{"compound": "ZrO2", "space_group": "P42/nmc", "system": "at 10 GPa", "expt.": "ZrO2 (tetragonal, P42/nmc): smallest direct gap 5.87 eV (film, nanostructure, 5 nm layers in Al2O3 nanolaminate, Al2O3 absorption subtracted, optical transmission and reflection)", "method": "SCAN+rVV10", "computed min. direct gap [eV]": 4.734}
{"compound": "Cs2MgPbS4", "space_group": "I-42m", "method": "DFT-HSE06", "computed min. direct gap [eV]": 2.576}